Calculated properties

Sc-Ir-Cu-Zn compound Sc₄IrCu₂Zn (R3̄m, No. 166) by PBEsol -> lowest q = 0 optical phonon frequency ν_opt (minus sign if imaginary) 81.48 cm⁻¹
SrMgPt2Sn (I-4m2) by PET-MAD-S 1.6 (machine-learned potential) -> lowest q = 0 optical phonon frequency ν_opt (minus sign if imaginary) 90.06 cm⁻¹
Ba2SrAu6 (P6/mmm) by PBEsol -> lowest q = 0 optical phonon frequency ν_opt (minus sign if imaginary) 27.88 cm⁻¹
KPtO6I (P312) by PBEsol -> lowest q = 0 optical phonon frequency ν_opt (minus sign if imaginary) 102.4 cm⁻¹
Ag3Cu2 (R-3m) by EAM (force field) -> lowest q = 0 optical phonon frequency ν_opt (minus sign if imaginary) 47.04 cm⁻¹
La4RuZn2 (C2/m) by PBEsol -> lowest q = 0 optical phonon frequency ν_opt (minus sign if imaginary) 53.91 cm⁻¹
Ba2SrIn2As4 (C2/m) by PET-OMAD-S (machine-learned potential) -> lowest q = 0 optical phonon frequency ν_opt (minus sign if imaginary) 50.37 cm⁻¹
Al₂PN (Cm, No. 8) by PBEsol -> lowest q = 0 optical phonon frequency ν_opt (minus sign if imaginary) 137.7 cm⁻¹, ε_∞ (isotropic average) 7.682, static refractive index n(0) averaged over directions 2.772
Co6Pd (R-3m) by PBEsol -> lowest q = 0 optical phonon frequency ν_opt (minus sign if imaginary) 64.45 cm⁻¹
Au2SnBi (P-6m2) by PET-OMAD-S (machine-learned potential) -> lowest q = 0 optical phonon frequency ν_opt (minus sign if imaginary) 55.12 cm⁻¹
Sr-Y-Au-Zn compound SrYAu₂Zn₂ (P3̄m1, No. 164) by PBEsol -> lowest q = 0 optical phonon frequency ν_opt (minus sign if imaginary) 62.06 cm⁻¹
Zr₈N₃O₂ (C2/m, No. 12) by PBEsol -> lowest q = 0 optical phonon frequency ν_opt (minus sign if imaginary) 125.3 cm⁻¹
Hf2TaMoSi2 (Pmc21) by PBEsol -> lowest q = 0 optical phonon frequency ν_opt (minus sign if imaginary) 92.42 cm⁻¹
Sn₂PtSe₆ (tin platinum selenide) (P3̄1m, No. 162) by rVV10 -> lowest q = 0 optical phonon frequency ν_opt (minus sign if imaginary) 49.51 cm⁻¹
Ti3TaMo8 (Immm) by PET-OMat-S (machine-learned potential) -> lowest q = 0 optical phonon frequency ν_opt (minus sign if imaginary) 123.4 cm⁻¹
CaZnO2 (P3121) by rigid-ion Morse (force field) -> lowest q = 0 optical phonon frequency ν_opt (minus sign if imaginary) -56.71 cm⁻¹
Sc4Pd2Ag (R-3m) by PBEsol -> lowest q = 0 optical phonon frequency ν_opt (minus sign if imaginary) 78.85 cm⁻¹
PdTl₂Cl₆ (palladium thallium chloride) (Fm3̄m, No. 225) by MACE-MPA-0 (machine-learned potential) -> lowest q = 0 optical phonon frequency ν_opt (minus sign if imaginary) 19.74 cm⁻¹
Co-Pt-Ni compound Co₂Pt₃Ni (P3̄m1, No. 164) by PET-OMat-S (machine-learned potential) -> lowest q = 0 optical phonon frequency ν_opt (minus sign if imaginary) 68.06 cm⁻¹
Mg2In3 (R-3m) by PET-MAD-S 1.6 (machine-learned potential) -> lowest q = 0 optical phonon frequency ν_opt (minus sign if imaginary) 33.11 cm⁻¹
Ir-Co-Cu-Al compound IrCoCuAl (F4̄3m, No. 216) by SevenNet-0 (machine-learned potential) -> lowest q = 0 optical phonon frequency ν_opt (minus sign if imaginary) 122.2 cm⁻¹
Ga₃In₂P₄As (Imm2, No. 44) by PBEsol -> lowest q = 0 optical phonon frequency ν_opt (minus sign if imaginary) 55.05 cm⁻¹
Ti2CoCu (Fm-3m) by PBEsol -> lowest q = 0 optical phonon frequency ν_opt (minus sign if imaginary) 83.30 cm⁻¹
Y-Sc-Sn compound YScSn (P4/nmm, No. 129) by SevenNet-0 (machine-learned potential) -> lowest q = 0 optical phonon frequency ν_opt (minus sign if imaginary) 57.94 cm⁻¹
Cr-Pt compound CrPt₅ (P4/mmm, No. 123) by PBEsol -> lowest q = 0 optical phonon frequency ν_opt (minus sign if imaginary) 52.67 cm⁻¹
W-Mo-Pt compound WMoPt₄ (P4/mmm, No. 123) by PBEsol -> lowest q = 0 optical phonon frequency ν_opt (minus sign if imaginary) 48.96 cm⁻¹
ZrAsS (Immm, No. 71) by LDA -> lowest q = 0 optical phonon frequency ν_opt (minus sign if imaginary) 113.6 cm⁻¹
V-W compound VW₈ (I4/mmm, No. 139) by PBEsol -> lowest q = 0 optical phonon frequency ν_opt (minus sign if imaginary) 123.8 cm⁻¹
CaPb₄S₅ (calcium lead sulfide) (Immm, No. 71) by PET-OMat-S (machine-learned potential) -> lowest q = 0 optical phonon frequency ν_opt (minus sign if imaginary) 38.77 cm⁻¹
Hf-Zn-Ga compound Hf₂Zn₂Ga (P4/mbm, No. 127) by SevenNet-l3i5 (machine-learned potential) -> lowest q = 0 optical phonon frequency ν_opt (minus sign if imaginary) 36.44 cm⁻¹
MgBaAsH (P3m1, No. 156) by PBEsol -> lowest q = 0 optical phonon frequency ν_opt (minus sign if imaginary) 95.24 cm⁻¹
Sc₂Ag₂C (scandium silver carbide) (R3̄m, No. 166) by PBEsol -> lowest q = 0 optical phonon frequency ν_opt (minus sign if imaginary) 71.33 cm⁻¹